* an O vacancy with added 2 F near the interface of amorphous HfO2 on amorphous InGaZn4O7, 0.2 Å into the amorphous HfO2 from interface 1: HISS (remark: one site in one model; shallow levels aren't counted) stable charge across the gap of amorphous InGaZn4O7 0.00 e
* oxygen vacancy near the a-Al2O3/a-InGaZn4O7 interface, distance to interface 1 = 0.1 Å, in a-Al2O3, nearest neighbors 2 × Al, 2 × Zn: r2SCAN (remark: one site in one model; shallow levels aren't counted; a nearby site is lower; a lower state of another sort isn't counted; a lower structure may be missing) stable charge across the gap of amorphous InGaZn4O7 2 e